First-principles data

1. orthorhombic GeO4Ti [Pmmm]: r²SCAN (remark: without LO-TO splitting) highest-frequency Γ mode without LO–TO splitting 847 cm^-1
2. tetragonal TiVW4 [P4/mmm]: r²SCAN 300 K resistivity of 8-nm-wide square nanowires calculated with the r²SCAN functional 16.9 μΩ cm
3. Y2Pd2In [P4/mbm]: r²SCAN mean atomic volume 22.0 Å³ per atom
4. orthorhombic BrSY [Pnma]: r²SCAN (remark: without LO-TO splitting) highest-frequency Γ mode without LO–TO splitting 285 cm^-1
5. monoclinic O7Sb2W [Pc]: r²SCAN mean atomic volume 12.7 Å³ per atom
6. orthorhombic potassium chlorite [Cmcm]: r2SCAN+rVV10 formation energy per atom -0.84 eV/atom
7. monoclinic Li4Na5S12Ta3 [P2/c]: HSE06 mean atomic volume 19.2 Å³ per atom
8. rhombohedral AuF2Na [R-3m]: r²SCAN maximum eigenvalue of the hole effective-mass tensor 25.87 m_e, hole DOS mass 6.22 m_e, energy separation to the next band at the valence band maximum 1.30 eV, minimum splitting between the top two valence bands near the VBM 1.21 eV